Computed values

gas-phase dissociative ionization e⁻ + Ti(C5Me5)(OMe)2 → Ti(OMe)2 + C5Me5⁺ + 2 e⁻ | r2SCAN-D4//ωB97X-D3(BJ) (remark: not checked against measurements) | minimum energy thermochemically required for the reaction at 0 K 10.40 eV
low-density non-crystalline InGaZnO4 (mass density 4.75 g/cm³), O atom (bonded to 2 In and 1 Zn; 3.01 Å from the defect) at an O vacancy (charge +2; the missing O was bonded to 1 In and 2 Zn; nearest metals In at 2.3 Å, Zn at 2.5 Å, Zn at 2.8 Å, Ga at 3.2 Å and Ga at 3.4 Å) | LAK on r2SCAN geometries (remark: such values missed their lab check; a learned potential made the glass) | NQCC C_Q for ¹⁷O -4.26 MHz
gas-phase reaction Ru(C2H5)Cp(CO)2 → RuHCp(CO)2 + C2H4 | ωB97M(2)//PBE0-D3(BJ) (remark: the same calculation in ωB97M-V missed its lab check on main-group barriers; a bond opens before this saddle, over an unknown barrier) | activation enthalpy ΔH‡ at 298 K, one step 202.2 kJ/mol
Mo(NH)I adsorbed on the Mo/N-terminated (001) surface of β-Mo2N | rev-vdW-DF2 (remark: the program warned about an electronic state) | d_min(Mo_ads-Mo_surf) 2.66 Å | minimum bond length from adsorbed-species iodine to surface molybdenum 2.87 Å | minimum bond length from adsorbed-species nitrogen to surface molybdenum 2.04 Å | adsorbate Mo–I bond length 2.73 Å | adsorbate Mo–N bond length 1.86 Å | adsorbate N–H bond length 1.02 Å
Si(100)-(2×1), with one H on each dimer atom, reaction Si-H* + SiHCl3 → Si-Cl* + SiH2Cl2 (ligand's swap with surface hydrogen), 1.18 nm² cell | transition-state theory on HSE06-D3(BJ)//r2SCAN+rVV10 (remark: not checked against measurements) | log10 reaction rate (s⁻¹ per free site, from the gas, 1 Torr, 100 °C) -14.5 | log10 reaction rate (s⁻¹ per free site, from the gas, 1 Torr, 200 °C) -11.1 | log10 reaction rate (s⁻¹ per free site, from the gas, 1 Torr, 300 °C) -8.9 | log10 reaction rate (s⁻¹ per free site, from the gas, 1 Torr, 400 °C) -7.3 | log10 of the first-order rate constant in s⁻¹ for barrier crossing from the adsorbed state at 100 °C -8.7 | log10 of the first-order rate constant in s⁻¹ for barrier crossing from the adsorbed state at 200 °C -4.2
adlayer of atomic Sc on Sc/Si-terminated ScSi(010) (axes c < a < b), cell cross-section 1.16 nm^2 | RPBE//rev-vdW-DF2 (remark: not checked against measurements; the program warned about an electronic state) | E_f per adsorbate at 10.3 nm⁻² (average, referenced to bulk Sc) 0.22 eV
α-quartz SiO2(0001) with 9.7 geminal silanols per nm², band of the Si-O stretch of OH bonded to Si (the higher in wavenumber of 2 such; one mode per cell), supercell cross-section 1.4 nm² | GGA-PBEsol (remark: not checked against measurements) | infrared intensity I_⊥ (per cell, field perpendicular to the surface plane) 180 km/mol
0.25 ML O(hcp)/Ru(0001)-(2×2), C atom (bonded to H, O and 2 C) of intact adsorbed iPrOH, adsorbed at a surface density of 0.99 × 10¹⁴ per cm² | RPBE ΔSCF on r2SCAN+rVV10 geometries (remark: not checked against measurements) | core-level C 1s binding-energy shift (relative to C bonded to H, O and 2 C in gaseous iPrOH, after adding the adsorbate-free surface's work function) -0.72 eV
Mo(110), with half a layer of O in threefold hollows (2×1), O atom (bonded to H and C; donating an H bond to O) of intact adsorbed EtCOOH, coverage 0.89 per nm² | RPBE ΔSCF on r2SCAN+rVV10 geometries (remark: its lab check passed, but had no case like this) | BE(O 1s) relative to the Fermi edge with single-line experimental calibration 533.31 eV
alpha-Al2O3 (R-3c), interstitial W, charge +1, spin 1/2, about Ci symmetry, nucleus: Al with 6 O at 1.83 to 1.98 Å, 3.69 Å from the atom with the most spin, mean of 2 alike | PBEsol on HSE06 geometries (remark: the isotropic part lacks core polarization) | isotropic hyperfine parameter a for ²⁷Al 4.85 MHz | ²⁷Al dipolar hyperfine coupling b (A_∥ = a_iso + 2b) 0.58 MHz
amorphous HfO2 on amorphous In3GaZn2O8, Zn atom (bonded to 4 O at 2.04 to 2.13 Å; 1.9 Å from the defect's centre; 1.6 Å into the amorphous In3GaZn2O8 from the interface) at an O vacancy (charge 0; 1.6 Å into the amorphous In3GaZn2O8 from the interface) in a stack | HSE06 ΔSCF (remark: atoms' shifts narrowly missed their lab check; one small model of the interface) | ΔE_B(Zn 2p) referenced to the average line position inside the a-In3GaZn2O8 layer without the defect -0.11 eV
polar o-phase (Pca21) ZrO2 (011) film with 8 layers of metal ions and vacuum on both sides, polarization along c, H2O adsorbed on both sides, 3 per side per 38 Å² surface cell | LDA on r2SCAN+rVV10 geometries (remark: not checked against measurements; includes the effect of the field from its faces' net charge) | slab energy in excess of the bulk crystal and free H2O at 0 K, divided by the total area of both surfaces -0.354 J/m² | E_form from bulk monoclinic P21/c and free molecular H2O at 0 K -64.4 meV per cation